Simulation summary

At the DFT (r2SCAN) level, AlSe in #225 shows a D(E) averaged from about 0.2 eV below to about 0.2 eV above EF of 0.427 states/eV per atom and a mean Fermi velocity ⟨vF⟩ of 8.769 10⁵ m/s.

According to DFT-PBEsol, Co2Si in #189 (constrained to the Pd2Si lattice) has a D(E) averaged from about 0.2 eV below to about 0.2 eV above EF of 1.373 states/eV per atom, a spin polarization around the Fermi energy of -80.29 % and a highest spin magnetic moment among all atomic sites of 1.393 Bohr magnetons.

According to r²SCAN+SOC, WGe2 in #139 (+0.75% strain applied along the [100] axis) has a D(E) averaged from about 0.2 eV below to about 0.2 eV above EF of 0.212 states/eV per atom, a mean Fermi velocity ⟨vF⟩ of 4.460 10⁵ m/s, a strain-induced change in total energy of 0.758 meV atom⁻¹ and a uniaxial tensile stress (negative in compression) of 2.196 GPa.

According to r²SCAN+SOC, SnMoTi2 in #63 has a D(E) averaged from about 0.2 eV below to about 0.2 eV above EF of 0.392 states/eV per atom.

At the DFT-PBEsol level, SnRu2Ba in #166 shows a D(E) averaged from about 0.2 eV below to about 0.2 eV above EF of 0.961 states/eV per atom, a mean Fermi velocity ⟨vF⟩ of 2.453 10⁵ m/s, a spin polarization around the Fermi energy of -7.61 %, an isotropic shear modulus μ (Hill approximation) of 27.21 GPa, an aggregate Young's modulus Y (VRH) of 73.37 GPa and an elastic tensor component C11 of 202.1 GPa.

At the vdW-DF-cx level, Mo5Y in #123 shows a D(E) averaged from about 0.2 eV below to about 0.2 eV above EF of 0.786 states/eV per atom.

According to PBEsol+SOC, NiCoB2 in #38 has a D(E) averaged from about 0.2 eV below to about 0.2 eV above EF of 0.516 states/eV per atom.

At the hybrid DFT (HSE06) level, Ga2AlGe in #123 shows a D(E) averaged from about 0.2 eV below to about 0.2 eV above EF of 0.382 states/eV per atom.

At the DFT-PBEsol level, SnCu in R-3m shows a D(E) averaged from about 0.2 eV below to about 0.2 eV above EF of 0.354 states/eV per atom and a relative total energy (P63/mmc phase taken as zero) of 177.2 meV atom⁻¹.

According to WC, CuPtLaCa in #38 has a D(E) averaged from about 0.2 eV below to about 0.2 eV above EF of 0.710 states/eV per atom and a mean Fermi velocity ⟨vF⟩ of 3.711 10⁵ m/s.

At the r²SCAN+rVV10 level, ScRhNiCd in F-43m shows a D(E) averaged from about 0.2 eV below to about 0.2 eV above EF of 0.568 states/eV per atom and a mean Fermi velocity ⟨vF⟩ of 3.580 10⁵ m/s.

At the DFT-PBEsol level, ZrTa5 in #65 shows a D(E) averaged from about 0.2 eV below to about 0.2 eV above EF of 1.506 states/eV per atom, an isotropic shear modulus μ (Hill approximation) of 52.23 GPa, an aggregate Young's modulus Y (VRH) of 142.8 GPa, a Poisson's ratio (Hill) of 0.367, a polycrystalline longitudinal elastic wave velocity vl of 4.057 km s⁻¹ and a polycrystalline transverse sound velocity of 1.861 km s⁻¹.

At the hybrid DFT (HSE06) level, SnZrTe in #129 (remark: doubtful) shows a D(E) averaged from about 0.2 eV below to about 0.2 eV above EF of 0.145 states/eV per atom.

According to DFT (LDA), CuZn2Mg3 in #65 (constrained to the Mg3Au2Cu lattice) has a D(E) averaged from about 0.2 eV below to about 0.2 eV above EF of 0.298 states/eV per atom.

According to DFT (LDA), CSi3 in #164 has a D(E) averaged from about 0.2 eV below to about 0.2 eV above EF of 0.192 states/eV per atom.

According to DFT (r2SCAN), alpha-Sn ((001) biaxial strain, ε = +1.2%) has a D(E) averaged from about 0.2 eV below to about 0.2 eV above EF of 0.036 states/eV per atom, a strain-induced change in total energy of 2.118 meV atom⁻¹ and an average in-plane stress (tensile positive) of 0.787 GPa.

According to hybrid DFT (HSE06), AlAu2MgCa in #119 has a D(E) averaged from about 0.2 eV below to about 0.2 eV above EF of 0.454 states/eV per atom.

At the DFT-PBEsol level, SnGa2Ni2 in #164 (-4.5% biaxial strain in (0001), no Poisson relaxation) shows a D(E) averaged from about 0.2 eV below to about 0.2 eV above EF of 0.235 states/eV per atom, a strain-induced change in total energy of 59.32 meV atom⁻¹ and an average in-plane stress (tensile positive) of -15.88 GPa.

At the hybrid DFT (HSE06) level, WTiTaSi6 in #42 shows a D(E) averaged from about 0.2 eV below to about 0.2 eV above EF of 0.194 states/eV per atom.

According to DFT (LDA), SnZr6Al in #187 (constrained to the MgZr6Sn lattice) has a D(E) averaged from about 0.2 eV below to about 0.2 eV above EF of 0.687 states/eV per atom.

At the MS-B86bl level, AlAgPd2 in #123 shows a D(E) averaged from about 0.2 eV below to about 0.2 eV above EF of 0.292 states/eV per atom and a mean Fermi velocity ⟨vF⟩ of 8.959 10⁵ m/s.

At the TM level, dhcp Pd in #194 shows a D(E) averaged from about 0.2 eV below to about 0.2 eV above EF of 2.195 states/eV per atom and a mean Fermi velocity ⟨vF⟩ of 2.343 10⁵ m/s.

At the MS2 level, Ni3Ti3GeSi2 in #189 (constrained to the Ti3Pd3GeSi2 lattice) shows a D(E) averaged from about 0.2 eV below to about 0.2 eV above EF of 0.561 states/eV per atom.

According to DFT (r2SCAN), YGa in Cmcm has a D(E) averaged from about 0.2 eV below to about 0.2 eV above EF of 0.740 states/eV per atom.